Simulation summary

low-cristobalite SiO2(101) (single-silanol coverage: 4.9 nm⁻²), band of the Si-O stretch of OH bonded to Si (one mode per cell) at the reacting site after the step Hf-O-H* + Ti(OMe)4 → Hf-O-Ti(OMe)3* + MeOH (earlier: HfCl4 binds at O-H and loses Cl as HCl, then H2O replaces the grafted group's Cl with OH, releasing HCl (three times)), 1.6 nm² surface cell / DFT (PBEsol) (remark: not checked against measurements; the product may have lower forms) / infrared intensity (per cell, field normal to the surface) 42 km/mol
H-terminated Si(110) (apart from the reaction site), band of the Si-H stretch of SiH bonded to Ge and two Si (one mode per cell) at the reacting site after the step SiH4(g) → SiH3* + H* (at two bonded surface atoms (bare Ge and bare Ge)), 1.3 nm² surface cell / r2SCAN+rVV10 (remark: not checked against measurements; the product may have lower forms) / infrared intensity (per cell, field normal to the surface) 6.5 km/mol
β-Si3N4(0001) with NH2 and NH coverages of 6.0 and 6.0 nm⁻², band of the symmetric N-H stretch of NH2 bonded to Si (one mode per cell) at the reacting site after the step N-H* + HfCl4 → N-HfCl3* + HCl, 1.5 nm² surface cell / r2SCAN+rVV10 (remark: not checked against measurements; the product may have lower forms) / infrared intensity (per cell, field normal to the surface) 3.3 km/mol
adsorbate-free Mo(110), band of the antisymmetric Mo-N stretch of NH bonded to three Mo (the lower in wavenumber of 2 such; one mode per cell) at the reacting site after the step NH2* → NH* + H* (earlier: NH2 is adsorbed alone), 1.1 nm² surface cell / DFT (PBEsol) (remark: not checked against measurements; the product may have lower forms) / infrared intensity (per cell, field normal to the surface) 0.0 km/mol
AlN(10-10), with one NH2 on each top Al and one H on each top N, band of the Al-N stretch of NH2 bonded to Al and Hf (one mode per cell) at the reacting site after the step N-H* + Hf(NMe2)4 → N-Hf(NMe2)3* + HNMe2, 0.9 nm² cell / DFT (PBEsol) (remark: not checked against measurements; the product may have lower forms; rough, from few k-points) / infrared intensity (per cell, summed over both in-plane directions) 17 km/mol
amorphous InGaZnO4 with 6.9 OH per nm², band of the O-H stretch of hydrogen-bonded OH bonded to Ga and In (one mode per cell) at the reacting site after the step O-SiH3* + H2O → O-SiH2(OH)* + H2 (earlier: SiH3(NiPr2) binds at O-H and loses NiPr2 as HNiPr2), 1.2 nm² cell / rev-vdW-DF2 (remark: not checked against measurements; one small patch, and a learned potential made the glass; the product may have lower forms) / infrared intensity (per cell, field normal to the surface) 13 km/mol